Calculated properties

Within r2SCAN, Nd5Pt2Bi in #140 (remark: 4f moments left out) is found to have a largest local moment of 0.02 μ_B, a Js of 0.02 T and an absolute DOS spin polarization at EF of 3 %.
Within HSE06, SrCoGe2O6 in C2/c is found to have a largest local moment of 2.65 μ_B, a Js of 0.00 T and a FM stabilisation energy against the most favourable competing order of -3 meV per magnetic atom.
V5O12 in #14 was studied in r²SCAN+U (remark: the magnetic order is undecided), where its largest local moment equals 0.69 μ_B, its Js equals 0.05 T and its FM stabilisation energy against the most favourable competing order equals 0.0 meV per magnetic atom.
Within r2SCAN, Dy4Fe2N7 in #12 (remark: 4f moments left out) is found to have a largest local moment of 2.32 μ_B, a Js of 0.00 T, an absolute DOS spin polarization at EF of 0.00 % and a FM stabilisation energy against the most favourable competing order of -30.3 meV per magnetic atom.